binary-encounter-Bethe (BEB) theory on G0W0 levels//ωB97X-D3(BJ) predicts that gaseous Ni(allyl) (name: (allyl)nickel) (remark: not checked against measurements) has a total electron impact ionisation cross-section at 8 eV of 0.157 Å², a total electron impact ionisation cross-section at 10 eV of 0.804 Å², a total electron impact ionisation cross-section at 12 eV of 1.58 Å², a total electron impact ionisation cross-section at 15 eV of 3.08 Å², a total electron impact ionisation cross-section at 20 eV of 5.68 Å² and a total electron impact ionisation cross-section at 30 eV of 9.37 Å².